Simulation summary

Within RPBE on r²SCAN geometries, Ca on Ta's site in TaN (P-6m2) (rich limits set by the pure elements or spontaneous vacancies, ignoring other compounds) (remark: not checked against measurements; a structure wasn't relaxed in its final electronic state) is found to have a heat of solution of bulk calcium at the Ta-rich limit of 2.78 eV and a heat of solution of bulk calcium at the N-rich limit of 0.89 eV.
Within r²SCAN+rVV10, one H2 molecule in amorphous Ta3N5 network (site of lowest insertion energy in one supercell, nearest atom of the unperturbed glass 2.44 Å from its center, tightest contact H–N 2.24 Å) (remark: not checked against measurements; a learned potential made the glass; for the intact gas, which may also react with the glass) is found to have an E(host + dissolved gas) − E(host) − E(free gas) of -0.13 eV and a change in zero-point energy on dissolution of 0.12 eV.
Within optB86b-vdW on r²SCAN geometries, the Na_{Ni} defect in cubic nickel disilicide (#225) (Δμ_i ≤ 0 and vacancy E_f ≥ 0 as the only bounds on the rich limits, no limits from other compounds) (remark: not checked against measurements) is found to have a heat of solution of bulk sodium at the Ni-rich limit of 5.65 eV and a heat of solution of bulk sodium at the Si-rich limit of 4.66 eV.
The La_{Si} defect in orthorhombic titanium monosilicide (#62) was studied in optB86b-vdW on r²SCAN geometries (remark: not checked against measurements), where its La impurity formation energy, referenced to bulk La and bulk Si equals 4.81 eV.
S at a vacancy trap on the Rh sublattice of orthorhombic rhodium silicide (#62) (4 Si and 1 Rh around the S atom, energy to form the vacancy counted, S2 gas as the S source, removed Rh placed in a pure Rh reservoir) was studied in PBEsol on rescaled r²SCAN geometries (remark: not checked against measurements), where its solution energy E_sol excluding zero-point energy equals 2.21 eV and its zero-point-corrected dissolution energy (zero-point term from r²SCAN) equals 2.25 eV.
amorphous TiO2 with one added Ir atom (net charge +2, Fermi energy at midgap, cell average over ground-state sites) was studied in PBEsol on r²SCAN geometries (remark: not checked against measurements; a learned potential made the glass), where its solution energy relative to bulk Ir equals 1.40 eV and its E_sol vs. isolated Ir atom equals -6.97 eV.
The Fe_{Sc} defect in cubic AlSc (#221) was studied in RPBE on r²SCAN geometries (remark: not checked against measurements; may not be converged with the cell's size), where its Fe impurity formation energy, referenced to bulk Fe and bulk Sc equals 1.19 eV.
P at a vacancy trap on the Co sublattice of cubic cobalt disilicide (#225) (P coordination: 8 Si, incl. E_f(V_Co) vs. elemental Co, P source: P2 gas) was studied in r²SCAN (remark: not checked against measurements), where its solution energy E_sol excluding zero-point energy equals 0.48 eV and its solution energy E_sol including zero-point energy equals 0.51 eV.